Crystal, Symmetry, Case, Method, Remark, Result
Ar + Sn system (two neutral atoms in free space), -, "lowest electronic state found, relative to the separate atoms", scalar-relativistic ωB97M-V, not checked against measurements, interaction energy (0.6 Å apart) 960.5 eV; interaction energy (0.7 Å apart) 569.6 eV; interaction energy (0.8 Å apart) 349.3 eV; interaction energy (0.9 Å apart) 225.2 eV; interaction energy (1 Å apart) 151.2 eV; interaction energy (1.1 Å apart) 103.9 eV
bare (111)-oriented Cu₂O substrate, -, "etch step HBr(g) → Br (on 1 Cu) + H (on 1 O) (HBr splitting its H-Br bond, starting over Cu and O), 1.24 nm² cell", rev-vdW-DF2//r2SCAN+rVV10, "not checked against measurements; the surface is metastable, as it has a lower form", reaction energy (from the separated reactants to the product) -1.85 eV
reaction Ir(cod)(Cp)* + O* → Ir(cyclo[CCHCHCHCH])(cod)* + OH* on Ir(111), -, "cod: 1,5-cyclooctadiene", rev-vdW-DF2, this method puts whole depositions too far uphill, reaction energy (each species adsorbed separately) -2.56 eV
atomic Cl on the Pd(111) surface, -, "1.7 Cl atoms/nm², most stable site", rev-vdW-DF2, -, height of Cl above the clean surface's top atoms 1.79 Å; distance from Cl to the nearest Pd 2.43 Å; Bader charge of Cl -0.33 e
the reaction Rh(acac)2* + H* → Rh(acac)* + Hacac* on Rh(111), -, "Hacac: acetylacetone (enol), acac: acetylacetonate", r2SCAN+rVV10//rev-vdW-DF2, this method puts whole depositions too far uphill; the slab's lower magnetic state isn't used, reaction energy (each species adsorbed separately) 1.15 eV
polar orthorhombic HfO₂ with Ce substituting for 12.5% of the cations, -, "(001) film at 0% biaxial strain, one quasi-random Hf28Ce4O64 cell, single domain, axis 1 the long one and 3 along the polarization as counted from fluorite", r2SCAN+rVV10, not checked against measurements, elastic constant C44 91 GPa; elastic constant C55 87 GPa; elastic constant C66 124 GPa
lone Ti atom on a substrate-free pristine 1H-WS₂ single layer, -, where it lands, r2SCAN+rVV10, -, Bader charge of Ti 1.08 e; Hirshfeld moment of Ti 2.27 μB; net spin moment 4 μB; shortest Ti-S distance 2.37 Å; shortest Ti-W distance 3.03 Å
β-Si3N4(0001) with 6.0 NH2 and 6.0 NH per nm², -, "band of the antisymmetric N-H stretch of NH2 bonded to Si (one mode per cell) at the reacting site after the step N-H* + MoF6 → N-MoF5* + HF, 1.5 nm² cell", r2SCAN+rVV10, such values missed their lab check in r2SCAN+rVV10; the product may have lower forms, harmonic wavenumber 3591 cm-1; anharmonic wavenumber (Morse estimate) 3434 cm-1; harmonic wavenumber with D in place of H 2645 cm-1
hafnium nickel phosphide (Hf₂NiP), "P2₁/m, No. 11", "r2SCAN structure, axes b < a < c", HSE06 + Boltzmann transport with a constant relaxation time, the same calculation in r2SCAN missed its lab check on Hall coefficients for a constant mean free path; a component's sign depends on the scattering that is assumed; so anisotropic that a polycrystal's value can lie far from the mean, ordinary weak-field Hall coefficient at 295 K (negative if electron-like) (averaged over directions) 2.08 ×10⁻¹⁰ m³/C
scandium trialuminide, "Pm-3m, No. 221", "vacancy-mediated migration of Cr, on Al's site, paired with a vacancy of Al", r2SCAN meta-GGA, this method missed its lab check, activation energy of diffusion at a fixed vacancy concentration 1.23 eV
the aqueous equilibrium [Al(H2O)6]³⁺ + C7H3NO4²⁻ ⇌ [Al(C7H3NO4)(H2O)3]⁺ + 3 H2O, -, "ligand, in any protonation state: dipicolinate", ωB97M-V/SMD//B3LYP-D4 with 12 explicit outer waters plus a DLPNO-CCSD(T) correction found without them, the same calculation in ωB97M-V/SMD missed its lab check; the method's mean absolute error on like measurements is 2.3 log units; a structure keeps a stray imaginary mode, log10 of the binding constant at 25 °C 12.6
(CH₃)₃CNH₂ adsorbed on the Mo(111) surface, -, -, detailed balance with unit sticking on RPBE//rev-vdW-DF2, the same calculation in rev-vdW-DF2 missed its lab check on binding energies, log10 of the desorption rate constant in s⁻¹ (200 °C) 11.3; log10 of the desorption rate constant in s⁻¹ (300 °C) 12.2; log10 of the desorption rate constant in s⁻¹ (400 °C) 12.8
a-TiO₂ slab with 4.1 surface OH per nm², -, "tetrakis(dimethylamido)hafnium adsorbed on a full inhibitor layer of (dimethylamino)trimethylsilane (bound by SiMe3(NMe2) + H* → SiC3H9* + C2H7N; 3.4 per nm²), 1.46 nm² cell", transition-state theory on optB88-vdW//r2SCAN+rVV10, not checked against measurements; one patch of a glass that a learned potential made; with estimated vibrations, log10 of the rate constant of molecular desorption in s⁻¹ (150 °C) 9.8; log10 of the rate constant of molecular desorption in s⁻¹ (250 °C) 11.6; log10 of the rate constant of molecular desorption in s⁻¹ (350 °C) 12.8
a-InGaZnO₄ (cooling rate 270 K/ps), -, "H atom (neighbours In at 1.92 Å (which has 4 O), In at 2.06 Å (4 O); nearest O at 2.62 and 2.74 Å) at an O vacancy holding one H (charge +1; as H on metal; the missing O was bonded to 2 In and 2 Zn; nearest metals In at 1.9 Å, In at 2.4 Å, Zn at 2.8 Å, Zn at 2.8 Å and Zn at 3.0 Å)", HSE06 on r2SCAN geometries, "such values missed their lab check, which had only other elements; a learned potential made the glass", quadrupole coupling C_Q of ²H 0.031 MHz; field-gradient asymmetry η 0.79
"Mg and Si co-doped wurtzite GaN (16.7% and 16.7% of cation sites, respectively)", -, "stress-free, one quasi-random Ga32Mg8Si8N48 cell, single domain", DFT-LDA, the same calculation in r2SCAN+rVV10 missed its lab check, "piezoelectric constant d33 3.7 pm/V; piezoelectric constant d31 -1.8 pm/V; piezoelectric constant d15 -3.6 pm/V; piezoelectric constant d33,f of a clamped film (along c) 2.69 pm/V"
reaction Pt(CH3)2(cod)* → Pt(CH3)(cod)* + CH3* on Si-terminated PtSi(011) (axes b < a < c), -, "cod: 1,5-cyclooctadiene", optB88-vdW//rev-vdW-DF2, this method puts whole depositions too far uphill, reaction energy (each species adsorbed separately) -1.37 eV